Relaxed structures from a DFT study of Pd substituting for Al at the (112)[1-10] symmetric tilt grain boundary in θ-CuAl2

They can include metastable forms and reference structures, such as a clean host or a free molecule. Learned potentials proposed many of the starting structures, and made any amorphous part.

A slab (Al91Cu46Pd), relaxed in r2SCAN with the first 26 atoms held:
138
Lattice="8.4873 4.8752 0 0 9.7504 0 0 0 36.73" pbc="T T F"
Al 4.653 9.861 16.33
Cu 5.326 12.283 16.344
Cu 1.134 2.365 16.442
Cu 1.128 7.278 16.404
Cu 5.34 7.372 16.353
Al 7.498 8.501 16.944
Al 7.402 13.268 17.236
Al 3.289 3.054 17.622
Al 3.202 7.982 17.62
Al 0.022 5.878 18.091
Al 8.321 5.877 18.073
Cu 2.542 5.522 18.235
Cu 2.274 10.495 18.33
Al 5.314 6.227 18.544
Cu 5.461 8.673 18.502
Al 5.428 11.358 18.605
Al 1.071 3.484 19.176
Al 1.094 8.432 19.334
Cu 7.394 7.242 19.864
Cu 7.496 12.094 19.878
Cu 3.29 2.313 19.969
Cu 3.291 7.186 19.957
Al 6.75 4.679 20.083
Al 3.899 9.619 20.14
Al 6.899 9.654 20.135
Al 3.986 4.658 20.159
Al 3.204 8.315 6.544
Al 3.199 3.481 6.976
Cu 3.198 6.042 7.18
Al 7.555 6.231 7.54
Al 7.323 11.102 7.54
Al 1.127 4.962 7.66
Al 5.26 4.968 7.688
Cu 1.132 7.436 7.793
Cu 5.269 7.443 7.805
Cu 1.136 2.539 7.92
Cu 5.263 12.294 7.93
Al 1.749 9.946 7.956
Al 4.641 9.949 7.976
Al 7.389 8.648 8.603
Al 7.491 13.52 8.594
Al 3.203 7.393 9.35
Al 3.203 2.401 9.47
Cu 1.092 3.79 10.005
Cu 5.311 3.795 10.024
Al 0.332 6.222 10.023
Al 6.064 6.237 10.044
Cu 1.068 8.616 10.01
Cu 5.324 8.626 10.04
Al 0.315 1.348 10.063
Al 6.083 11.108 10.081
Al 3.2 5.056 10.682
Al 3.194 9.833 10.709
Al 7.439 8.577 11.436
Al 7.438 13.454 11.435
Al 1.837 2.514 12.096
Cu 1.073 4.947 12.103
Cu 5.317 4.962 12.13
Al 1.842 7.389 12.088
Al 4.542 7.404 12.114
Cu 1.066 9.821 12.105
Cu 5.321 9.841 12.146
Al 4.557 12.285 12.12
Al 7.44 6.227 12.747
Al 7.439 11.1 12.753
Al 3.196 4.884 13.523
Al 3.191 9.727 13.519
Cu 1.067 1.269 14.181
Al 0.255 3.646 14.151
Al 6.099 3.705 14.209
Cu 1.058 6.145 14.175
Cu 5.325 6.172 14.213
Al 0.272 8.527 14.164
Al 6.085 8.587 14.226
Cu 5.314 11.037 14.229
Al 3.188 2.528 14.851
Al 3.193 7.404 14.862
Al 7.443 5.951 15.542
Al 7.45 10.953 15.56
Al 1.781 4.775 16.07
Al 1.815 9.681 16.085
Al 4.598 4.947 16.242
Al 1.145 1.101 20.708
Al 1.184 5.895 20.692
Al 5.378 7.292 21.39
Al 5.402 12.127 21.387
Cu 7.512 6.042 22.044
Al 2.467 3.54 22.134
Cu 3.275 6.021 22.126
Al 2.488 8.419 22.144
Al 8.303 8.426 22.087
Cu 7.55 10.931 22.093
Al 8.315 13.329 22.066
Cu 3.273 10.899 22.165
Al 5.399 4.738 22.735
Al 5.397 9.604 22.749
Al 1.14 1.229 23.544
Al 1.159 6.117 23.551
Cu 7.529 4.833 24.133
Al 6.734 7.27 24.148
Al 4.022 2.402 24.25
Cu 3.254 4.824 24.198
Cu 3.244 9.696 24.243
Cu 7.533 9.712 24.15
Al 6.749 12.139 24.16
Al 4.001 7.275 24.254
Al 1.163 3.593 24.898
Al 1.16 8.441 24.923
Al 5.369 4.944 25.472
Al 5.365 9.787 25.495
Al 8.359 6.121 26.206
Cu 7.517 8.468 26.216
Cu 7.529 13.337 26.212
Cu 3.267 3.663 26.341
Al 8.357 10.98 26.269
Al 2.552 6.101 26.363
Cu 3.228 8.518 26.389
Al 2.543 10.997 26.359
Al 5.332 7.279 27.039
Al 5.342 12.183 26.979
Al 1.09 3.737 27.735
Al 6.496 4.971 27.839
Al 1.015 8.569 27.872
Al 6.447 9.856 27.854
Cu 7.363 12.135 28.525
Cu 3.326 2.431 28.577
Al 3.505 4.872 28.616
Cu 3.302 7.294 28.621
Cu 7.418 7.419 28.552
Al 3.511 9.728 28.606
Al 1.116 1.339 28.877
Al 1.077 6.132 28.994
Cu 5.357 3.693 29.578
Cu 5.397 8.589 29.653
Pd 7.83 4.797 29.754
Al 5.521 6.198 29.962
Al 5.388 11.105 29.98
Al 7.68 9.54 30.17

A slab (Al91Cu46Pd), relaxed in r2SCAN with the first 26 atoms held:
138
Lattice="8.4873 4.8752 0 0 9.7504 0 0 0 36.73" pbc="T T F"
Al 4.653 9.861 16.33
Cu 5.326 12.283 16.344
Cu 1.134 2.365 16.442
Cu 1.128 7.278 16.404
Cu 5.34 7.372 16.353
Al 7.498 8.501 16.944
Al 7.402 13.268 17.236
Al 3.289 3.054 17.622
Al 3.202 7.982 17.62
Al 0.022 5.878 18.091
Al 8.321 5.877 18.073
Cu 2.542 5.522 18.235
Cu 2.274 10.495 18.33
Al 5.314 6.227 18.544
Cu 5.461 8.673 18.502
Al 5.428 11.358 18.605
Al 1.071 3.484 19.176
Al 1.094 8.432 19.334
Cu 7.394 7.242 19.864
Cu 7.496 12.094 19.878
Cu 3.29 2.313 19.969
Cu 3.291 7.186 19.957
Al 6.75 4.679 20.083
Al 3.899 9.619 20.14
Al 6.899 9.654 20.135
Al 3.986 4.658 20.159
Al 3.188 8.258 6.651
Cu 3.178 6.007 7.435
Al 3.18 3.454 7.461
Al 7.529 6.234 7.514
Al 7.31 11.108 7.507
Al 1.047 4.946 7.603
Al 5.302 4.95 7.657
Cu 1.114 7.431 7.823
Cu 5.248 7.438 7.847
Cu 1.027 2.536 7.953
Al 1.742 9.987 7.956
Al 4.615 9.989 7.985
Cu 5.331 12.289 7.975
Al 7.339 8.652 8.608
Al 7.512 13.52 8.601
Al 3.19 7.407 9.464
Pd 3.184 2.344 9.784
Cu 0.984 3.816 10.001
Cu 5.402 3.815 10.031
Al 0.321 6.232 10.028
Cu 1.067 8.625 10.024
Al 0.328 1.34 10.067
Al 6.058 6.242 10.057
Cu 5.31 8.633 10.061
Al 6.056 11.1 10.087
Al 3.197 4.929 10.6
Al 3.186 9.815 10.765
Al 7.421 8.575 11.458
Al 7.447 13.443 11.459
Al 1.825 2.533 12.09
Cu 1.07 4.958 12.096
Cu 5.314 4.972 12.132
Al 1.832 7.391 12.104
Al 4.536 7.407 12.136
Cu 1.057 9.814 12.132
Al 4.559 12.304 12.112
Cu 5.32 9.833 12.175
Al 7.442 6.221 12.756
Al 7.433 11.094 12.763
Al 3.192 4.894 13.505
Al 3.19 9.72 13.546
Cu 1.073 1.277 14.182
Al 0.261 3.653 14.151
Al 6.096 3.709 14.214
Cu 1.058 6.14 14.179
Cu 5.322 6.168 14.219
Al 0.263 8.522 14.174
Al 6.09 8.585 14.233
Cu 5.303 11.046 14.229
Al 3.187 2.539 14.842
Al 3.19 7.402 14.87
Al 7.445 5.943 15.544
Al 7.447 10.95 15.563
Al 1.783 4.774 16.073
Al 1.818 9.681 16.087
Al 4.596 4.945 16.245
Al 1.144 1.103 20.708
Al 1.185 5.897 20.694
Al 5.377 7.288 21.394
Al 5.402 12.126 21.387
Cu 7.509 6.038 22.043
Al 2.466 3.542 22.136
Cu 3.275 6.016 22.136
Al 2.487 8.417 22.136
Al 8.302 8.424 22.088
Cu 7.55 10.93 22.091
Al 8.312 13.327 22.07
Cu 3.271 10.903 22.159
Al 5.395 4.735 22.741
Al 5.398 9.607 22.74
Al 1.135 1.23 23.541
Al 1.154 6.11 23.551
Cu 7.524 4.835 24.135
Cu 3.245 4.811 24.216
Al 6.741 7.262 24.15
Cu 3.245 9.69 24.221
Cu 7.527 9.706 24.15
Al 6.744 12.141 24.153
Al 4.004 2.394 24.257
Al 4.001 7.267 24.251
Al 1.146 3.57 24.909
Al 1.147 8.45 24.908
Al 5.36 4.919 25.488
Al 5.361 9.793 25.486
Al 8.348 6.105 26.236
Cu 7.502 8.46 26.22
Al 8.347 10.98 26.244
Cu 7.504 13.34 26.212
Cu 3.229 3.638 26.36
Al 2.528 6.094 26.35
Cu 3.234 8.514 26.361
Al 2.531 10.969 26.355
Al 5.309 7.292 26.991
Al 5.309 12.173 26.991
Al 1.042 3.643 27.782
Al 6.479 5.003 27.85
Al 1.04 8.518 27.779
Al 6.467 9.878 27.85
Cu 7.357 7.356 28.543
Cu 7.357 12.227 28.539
Cu 3.259 2.388 28.595
Al 3.437 4.828 28.608
Cu 3.259 7.263 28.591
Al 3.43 9.702 28.619
Al 1.006 1.218 28.953
Al 1.008 6.093 28.953
Cu 5.365 3.726 29.609
Cu 5.362 8.602 29.613
Al 5.341 6.23 29.932
Al 5.336 11.106 29.939
Al 7.642 4.582 30.191
Al 7.633 9.477 30.194

A slab (Al91Cu46Pd), relaxed in r2SCAN with the first 26 atoms held:
138
Lattice="8.4873 4.8752 0 0 9.7504 0 0 0 36.73" pbc="T T F"
Al 4.653 9.861 16.33
Cu 5.326 12.283 16.344
Cu 1.134 2.365 16.442
Cu 1.128 7.278 16.404
Cu 5.34 7.372 16.353
Al 7.498 8.501 16.944
Al 7.402 13.268 17.236
Al 3.289 3.054 17.622
Al 3.202 7.982 17.62
Al 0.022 5.878 18.091
Al 8.321 5.877 18.073
Cu 2.542 5.522 18.235
Cu 2.274 10.495 18.33
Al 5.314 6.227 18.544
Cu 5.461 8.673 18.502
Al 5.428 11.358 18.605
Al 1.071 3.484 19.176
Al 1.094 8.432 19.334
Cu 7.394 7.242 19.864
Cu 7.496 12.094 19.878
Cu 3.29 2.313 19.969
Cu 3.291 7.186 19.957
Al 6.75 4.679 20.083
Al 3.899 9.619 20.14
Al 6.899 9.654 20.135
Al 3.986 4.658 20.159
Al 3.179 8.291 6.554
Pd 7.541 13.665 6.639
Al 3.172 3.501 7
Cu 3.209 6.022 7.226
Al 7.548 6.315 7.328
Al 5.334 4.939 7.434
Al 7.321 11.161 7.464
Al 1.1 4.964 7.657
Al 1.462 9.882 7.729
Cu 1.127 7.412 7.776
Cu 5.253 7.436 7.778
Cu 1.125 2.54 7.915
Cu 5.239 12.298 7.896
Al 4.537 9.975 7.989
Al 7.359 8.663 8.543
Al 7.435 13.52 8.946
Al 3.187 7.413 9.346
Al 3.182 2.4 9.46
Al 0.306 1.335 10.017
Cu 1.064 3.791 9.988
Cu 5.245 3.796 10.026
Al 0.324 6.239 10.015
Al 6.031 6.212 9.958
Cu 1.103 8.635 10.022
Cu 5.319 8.627 10.008
Al 6.069 11.118 10.052
Al 3.174 5.07 10.674
Al 3.203 9.85 10.714
Al 7.428 8.567 11.396
Al 7.428 13.449 11.568
Al 1.815 2.516 12.082
Cu 1.064 4.948 12.088
Cu 5.305 4.974 12.121
Al 1.85 7.391 12.094
Al 4.556 7.404 12.093
Cu 1.071 9.83 12.11
Cu 5.322 9.839 12.13
Al 4.539 12.282 12.121
Al 7.436 6.242 12.738
Al 7.435 11.071 12.752
Al 3.188 4.889 13.517
Al 3.196 9.731 13.521
Al 0.252 3.647 14.146
Cu 1.07 1.275 14.181
Al 6.09 3.708 14.214
Cu 1.056 6.142 14.171
Cu 5.317 6.176 14.209
Al 0.272 8.527 14.176
Al 6.081 8.589 14.222
Cu 5.311 11.035 14.227
Al 3.189 2.532 14.851
Al 3.189 7.406 14.861
Al 7.441 5.954 15.534
Al 7.448 10.951 15.559
Al 1.778 4.774 16.069
Al 1.818 9.682 16.085
Al 4.595 4.95 16.244
Al 1.137 1.101 20.707
Al 1.183 5.895 20.691
Al 5.377 7.285 21.387
Al 5.402 12.141 21.384
Al 2.469 3.547 22.135
Cu 3.276 6.016 22.127
Cu 7.505 6.035 22.064
Al 2.479 8.416 22.127
Al 8.304 8.426 22.084
Cu 3.269 10.91 22.149
Cu 7.547 10.941 22.087
Al 8.306 13.334 22.083
Al 5.396 9.61 22.724
Al 5.401 4.738 22.785
Al 1.132 1.228 23.54
Al 1.163 6.113 23.541
Cu 7.533 9.72 24.128
Al 4.035 2.401 24.232
Cu 3.283 4.821 24.207
Cu 7.522 4.827 24.178
Al 4.009 7.269 24.225
Al 6.729 7.265 24.151
Cu 3.234 9.695 24.197
Al 6.769 12.15 24.194
Al 1.176 3.591 24.871
Al 1.13 8.441 24.904
Al 5.359 9.777 25.46
Al 5.405 4.906 25.623
Cu 7.536 8.472 26.168
Al 8.361 10.982 26.238
Cu 3.278 3.645 26.336
Al 2.567 6.084 26.322
Al 8.242 6.105 26.258
Cu 3.236 8.512 26.308
Al 2.485 10.99 26.271
Cu 7.496 13.383 26.316
Al 5.375 7.287 26.911
Al 5.355 12.129 26.925
Al 1.056 3.713 27.705
Al 1.133 8.439 27.769
Al 6.483 9.813 27.819
Cu 3.32 2.374 28.512
Al 7.343 4.827 28.545
Cu 3.31 7.255 28.529
Cu 7.425 7.406 28.527
Al 3.541 9.692 28.505
Cu 7.388 12.064 28.491
Al 3.333 4.803 28.639
Al 1.134 1.255 28.742
Al 1.059 6.093 29.019
Cu 5.363 3.699 29.319
Al 5.364 6.215 29.543
Cu 5.405 8.6 29.627
Al 5.357 11.113 29.87
Al 7.631 9.574 30.195
